Computed values

With r2SCAN meta-GGA, we obtain for Si substituting for N in La5NO2S4 (space group P-1) (1 in 4) a calculated largest gap near EF of 0.702 eV and a calculated gap between the highest occupied and lowest unoccupied levels of 0.507 eV.

With HSE06 hybrid DFT, we obtain for trigonal Ga5AlIn2As6Sb2 (space group #156) (two solute atoms far from each other) (remark: doubtful: it includes the strain energy of another functional's geometry) a pair interaction energy E_int (negative values indicate attraction) of -0.192 eV.

Calculations on a neutral V_Be center (site 2 of 2) in monoclinic Zn2CdBeS4 (space group #8) (supercell size: 32 atoms, reference: pure elements) with PET-OMat-S (machine-learned potential) yield a formation energy E_f of 3.13 eV.

Calculations on monoclinic Cu5Sb (space group #12) with GGA-PBEsol (remark: without LO-TO splitting) yield a highest phonon wavenumber at q = 0 (without LO–TO splitting) of 215 cm-1.